Computed values

[r²SCAN+rVV10//rev-vdW-DF2] the reaction NO* → N* + O* on Mo(110) precovered with 10.7 O per nm², 1.12 nm² cell (remark: not checked against measurements; the layer rearranges into a higher form than its reference, and a lower one may exist; the layer has a lower arrangement that the search missed): ΔE_rxn (species adsorbed separately) = -3.38 eV
[HSE06+D3(BJ)//r²SCAN+rVV10] adsorbed antimony cluster of 4 atoms on single-layer MoS₂, most favorable adsorption geometry found, cluster unreacted with the surface (remark: the same calculation in r2SCAN+rVV10 missed its lab check): per-atom dissociation energy of the supported cluster into isolated adatoms = 2.08 eV, average binding energy per atom of the supported cluster, free-atom reference (positive = bound) = 2.57 eV, fragmentation energy into adsorbed clusters of 2 and 2 atoms = 3.27 eV
[RPBE on rescaled rev-vdW-DF2 geometries] substitutional Zn at a site 3.0 Å below the Ru(10-10) surface (remark: the same calculation in rev-vdW-DF2 missed its lab check on pure metals): ΔE_sub (Zn from Zn(s), Ru to Ru(s)) = 0.57 eV, energy of the impurity at this site relative to the same kind of site 4.6 Å deep (negative means more stable here) = 0.10 eV
[PBE0-D3(BJ)//ωB97X-D3(BJ)] gas-phase ligand exchange MoH2Cp2 + AlI3 → MoHCp2I + AlHI2 (remark: not checked against measurements; the saddle lies below the separated products): enthalpy of activation at 298 K (singlet pathway, from separated reactants) = 9.8 kJ/mol
[transition-state theory on rev-vdW-DF2//r²SCAN+rVV10] amorphous HfO₂ with 6.7×10¹⁴ OH/cm², reaction C2F3O2* + H* → CF3COOH at a full inhibitor layer of CF3COOH (bound by CF3COOH + OH* → C2O2F3* + H2O; 4.2 per nm²), surface cell area 1.19 nm² (remark: r2SCAN+rVV10 missed its lab check on layers' densities and losses; an upper limit; one patch of a glass that a learned potential made): Arrhenius E_a of the forward reaction at 250 °C = 1.48 eV, decadic logarithm of the rate constant for the forward step in s⁻¹ at 250 °C = -1.5
[DFT-PBEsol] CoAl (space group Pm-3m), free-standing 2.99 nm thick (110) film, 15 atomic layers (remark: this method missed its lab check on elements' work functions): work function = 4.95 eV
[DFT-r2SCAN] carbon (C) (space group Fd-3m), (111)[11-2] shear test under a steady hydrostatic tensile preload of 2 GPa, otherwise free to deform, stress and strain zeroed after preloading: stiffness of the softest long-wavelength acoustic mode at a shear strain of 28% = 92.5 GPa
[r²SCAN+rVV10] Pt(MeCp)Me3 adsorbed on Si(111), with one H on each top Si atom, molecular adsorption, coverage 0.87 nm⁻²: min. nonbonded d(Pt···H), Pt in adsorbate, H in surface = 3.23 Å
[DFT-PBEsol] vacant O site in a stack of non-crystalline ZrO₂ between TiN(001) contacts with 5.2×10¹⁴ more O atoms per cm², interface 1, 1.9 Å from the electrode's outermost plane, site bonded to 1 Ti and 2 Zr, 8.6×10¹³ /cm² (remark: one site in one model; only metastable here; includes a wider rearrangement of the stack; only its sign was checked against measurements): change in electron barrier height, ΔΦ_B,n (positive = higher EWF) = -0.18 eV
[r²SCAN+rVV10 on rescaled rev-vdW-DF2 geometries] one C atom filling a single Si vacancy 1.6 Å beneath the Ni/Si-terminated (010) facet of NiSi, indices refer to a cell with b < a < c (remark: the same calculation in rev-vdW-DF2 missed its lab check on pure metals; metastable, as a structure with a displaced host atom lies lower): energy cost of replacing one silicon atom by carbon, relative to gaseous CH₄ less 2 H₂ and to solid silicon = 3.96 eV, energy of the impurity at this site relative to the same kind of site 5.0 Å deep (negative means more stable here) = -0.43 eV
[DFT-HSE06] SiO2 on Si(001), O atom (bonded to 2 Si at 1.61 to 1.62 Å with an angle of 131°; 3.4 Å from the defect's centre; 1.4 Å into the amorphous SiO2 from the interface) at a Si dangling bond (backed by three Si, a model of the Pb1 centre) (charge 0; spin moment 1 μB; 0.7 Å into the Si from the interface) in a stack (remark: one small model of the interface): O IAO charge (ground state) = -0.91 e
[B2GP-PLYP-D3(BJ)//ωB97X-D3(BJ)] gas-phase ion-pair formation e⁻ + Ga(vinyl) → Ga⁺ + C2H3⁻ + e⁻ (remark: not checked against measurements): thermochemical threshold at 0 K = 8.42 eV
[transition-state theory on r²SCAN+rVV10] a-Si₃N₄ surface bearing 4.3 NH₂ groups and 4.3 NH groups per nm², MoO2Cl2 adsorbed on a full inhibitor layer of CF3C2H4SH (bound by CF3C2H4SH + NH2* → C3H4SF3* + NH3; 3.4 per nm²), surface cell area 1.16 nm² (remark: not checked against measurements; one patch of a glass that a learned potential made; the slab has a lower form; with estimated vibrations): log10 of the molecular desorption rate constant in s⁻¹ at 250 °C = 12.4
[RPBE//r²SCAN+rVV10] H-terminated Ge(100)-(2×1) (one H per dimer atom), etch step (*Ge)2(*GeH)GeF + HCl(g) → (*Ge)(*GeH)GeClF + *GeH (HCl breaking the Ge-Ge back bond), cell area 1.28 nm² (remark: not checked against measurements): E_ads = E(surface + reactant) − E(surface) − E(reactant) = 0.03 eV, product energy relative to the separated reactants = 0.36 eV
[r²SCAN on r²SCAN+rVV10 geometries] non-crystalline SiO₂ with 1 mol of OH per 6 mol of Si (simulation cell Si₃₆O₇₅H₆), one H2O molecule, lowest-energy site in one cell, centered 2.45 Å from the nearest atom of the pristine glass, shortest contact O–H 1.73 Å (remark: not checked against measurements; the glass is a bond-switching model): solution energy (relative to the free gas, negative if bound) = -0.57 eV
[PBE0-D3(BJ)/SMD//B3LYP-D4] Si-H bond oxidation by H₂O₂ in water (SiGe cluster model SiH(GeH₃)F-H), multistep oxidation in 1 M etchant with 3 extra explicit solvent waters (remark: this method missed its lab check): Gibbs free energy of association of the separated reactants into the reactant complex at 25 °C = 24.2 kJ/mol, relative Gibbs energy of the intermediate adduct (25 °C, separated reactants taken as zero) = 35.8 kJ/mol, ΔG(TS2) vs. separated reactants (H–O forming, Si–H and O–O breaking, 25 °C) = 90.8 kJ/mol, Gibbs free energy of the product complex relative to the separated reactants at 25 °C = -424.2 kJ/mol
[HSE06 on r²SCAN geometries] am-Ga₂O₃, Ga atom (bonded to 5 O; to 4 O without the defect; 3.75 Å from the defect) at interstitial H (charge +1; as a hydroxyl; nearest metals Ga at 2.4 Å, Ga at 2.5 Å, Ga at 2.5 Å, Ga at 2.7 Å and Ga at 2.8 Å) (remark: such values missed their lab check; a learned potential made the glass): C_Q (e²qQ/h) of ⁷¹Ga = 12.7 MHz
[G0W0 from r²SCAN + r²SCAN relaxation energies] ordered Sc₀.₁₂₅Al₀.₈₇₅N (space group Cm), Coᵢ, alloy with an ordered atomic arrangement (remark: a lower state may be missing; less sure for a partly filled d or f shell; the host's gap may be too narrow; not converged with the cell's size; not checked against measurements): (-/0) charge transition level above the VBM = 4.65 eV
[DFT-r2SCAN] tetragonal (P42/nmc) Hf₀.₅Zr₀.₅O₂ co-doped with Al on 12.5% and Si on 6.25% of the cation sites, with compensating vacancies on 3.12% of the O sites, fully relaxed, single Hf₁₃Zr₁₃Al₄Si₂O₆₂ SQS (remark: not checked against measurements; the tetragonal cell is distorted, and is tetragonal only on average): tr(ε_∞)/3 = 4.47
[DFT-PBEsol] germanium-doped Hf₀.₅Zr₀.₅O₂ in the polar Pca2_1 phase, Ge on 6.25% of cation sites, (111) film, -1% biaxial strain, Hf₁₅Zr₁₅Ge₂O₆₄ SQS cell, homogeneous polarization switching with polar and spacer layers interchanged (remark: the same calculation in r2SCAN+rVV10 missed its lab check; real films switch at far lower fields): intrinsic E_c from the steepest slope of the path (forward) = 8.6 MV/cm, intrinsic switching field from the maximum slope of the energy path, backward = 8.9 MV/cm
[scalar-relativistic r²SCAN] an isolated pair of neutral O and Os atoms, lowest electronic state found, spin-unrestricted: number of unpaired electrons (n_α − n_β) at r = 0.5 Å = 2, number of unpaired electrons (n_α − n_β) at r = 0.6 Å = 2, number of unpaired electrons (n_α − n_β) at r = 0.7 Å = 0.00, number of unpaired electrons (n_α − n_β) at r = 0.8 Å = 0.00, number of unpaired electrons (n_α − n_β) at r = 0.9 Å = 0.00, number of unpaired electrons (n_α − n_β) at r = 1 Å = 0.00
[r²SCAN+rVV10//rev-vdW-DF2] the reaction SiH3OH* → SiH3* + OH* on Si-terminated Mo3Si(110) (remark: not checked against measurements): ΔE_rxn (species adsorbed separately) = 0.25 eV
[RPBE] diffusion of the W vacancy along the (114)[1-10] symmetric tilt grain boundary in C11b WSi2 (remark: not checked against measurements): migration barrier E_m, [1-10] direction = 3.14 eV, migration barrier E_m, [22-1] direction = 3.14 eV, migration barrier along the easiest direction, referenced to bulk = -2.60 eV, migration barrier in the easiest direction minus the bulk's, plus the segregation energy = -3.81 eV
[DFT-r2SCAN] amorphous In2O3, O atom (bonded to 4 In; 2.74 Å from the defect) at an O vacancy holding one H (charge -1; as H on metal; the missing O was bonded to 3 In; nearest metals In at 1.8 Å, In at 1.9 Å, In at 2.2 Å, In at 3.5 Å and In at 3.5 Å) (remark: not checked against measurements; a learned potential made the glass; it may ionize in a larger cell; metals trap two of the electrons, and in HSE06 such forms are almost never as stable as charge +1; without the cell's charged background, about 0.2 eV higher per unit of positive charge; with the core hole its sign may differ): initial-state ΔBE(O 1s) vs. the O mean in the defect-free film = 0.46 eV, O 1s BE shift (initial state only, same atom, defective minus pristine) = -0.07 eV